Simulation summary

With HSE06, we obtain for Fe1 Pt15 Se16 [Fmm2] a computed band gap E_g of 0.91 eV.